First-principles data

According to TASK on r²SCAN geometries, the three-layer twin on (111) in Ge [Fd3̄m, no. 227] (both interfaces combined, period 59 Å) (remark: not checked against measurements) has a theoretical band gap narrowing of 0.070 eV, a valence band edge relative to the perfect crystal's of 0.028 eV and a conduction band edge relative to the perfect crystal's of -0.041 eV.